DFT results

Calculations on the reaction C8H11O2Si* + H* → C6H6 + C2H6O2Si* at a full inhibitor layer of trimethoxy(phenyl)silane (bound by SiPh(OMe)3 + H* → SiC8H11O2* + CH4O; 2.5 per nm²) on amorphous HfO2 with 6.7 OH per nm² (1.19 nm² cell) with r2SCAN+rVV10 (remark: one patch of a glass that a learned potential made; other bonds change too) yield a dTS(H–C) of the bond formed in the reaction of 1.33 angstrom, a Si–C separation at the saddle point for the bond that breaks of 2.03 angstrom, an O–H separation at the saddle point for the bond that breaks of 1.33 angstrom and a lower bound on the imaginary frequency along the reaction coordinate at the transition state of 1181 cm^-1.